Crystal & Symmetry & System & measured & Functional & Remark & Result \\
\hline
Sr$_{2}$OsH$_{6}$ & Fm$\bar{3}$m, No. 225 & - & - & PW91 & - & energy of formation -0.60 eV per atom \\
LaCo$_{2}$Ni$_{2}$Zn & Ama2, No. 40 & - & - & GGA-PBEsol & - & energy of formation -0.15 eV per atom \\
Ge$_{2}$CO$_{2}$ & I$\bar{4}$m2, No. 119 & two-dimensional crystal, 4 monolayers & - & PBE+D3(BJ) & doubtful & hole mass (harmonic mean over directions) 0.525 m_e \\
In$_{2}$SeS & P$\bar{3}$m1, No. 164 & two-dimensional crystal, 3 monolayers & - & PBEsol+D3 & - & hole mass (harmonic mean over directions) 2.062 m_e \\
MnNi2Si & Fm-3m & (110) surface, 6.0 Å film & - & GGA-PBE & - & theoretical band gap 0.00 eV \\
Ga$_{3}$Al$_{3}$AsP$_{2}$Sb$_{3}$ & P31m, No. 157 & - & - & GGA-PBE & - & shear modulus (Hill average) 35.17 GPa; Young's modulus (Hill average) 87.90 GPa; highest zone-centre vibration of the computed cell 363.9 cm⁻¹; energy of mixing from GaAlAsSb and GaAlPSb in the P3m1 structure -1.273 meV/atom; Poisson's ratio (Hill average) 0.250; Vickers hardness (empirical estimate) 5.310 GPa \\
Hf$_{3}$Ge$_{2}$ & P4/mbm, No. 127 & neutral Hf vacancy (6-fold site), supercell of 30 atoms, under germanium-rich conditions & - & MACE-MPA-0 (machine-learned potential) & - & defect formation energy 1.86 eV \\
SnSi7 & P-4m2 & Al substituting for Si (site 3 of 4), 1 in 28 & - & PET-OMat-S (machine-learned potential) & - & substitution energy 0.40 eV \\
C15 YRh$_{2}$ & - & neutral Rh vacancy, 24-atom supercell & - & r²SCAN & - & density of states within about 0.4 eV of the Fermi level 0.674 states/eV per atom \\
InGaAl3N5 & R3m & - & - & r2SCAN+rVV10 & - & theoretical widest gap near the Fermi level 1.566 eV; theoretical gap between filled and empty levels 1.566 eV \\
rhombohedral Sb2Se3 & R-3m & sheet, 1 layer & Sb2Se3 (Pnma): electron affinity = 4.15 eV & PBE+D3(BJ) & - & electron affinity 4.78 eV \\
Mg$_{3}$CuCl$_{8}$ & P2/m, No. 10 & - & - & PET-OMat-S (machine-learned potential) & doubtful: it includes the strain energy of another functional's geometry & energy of formation -1.67 eV per atom \\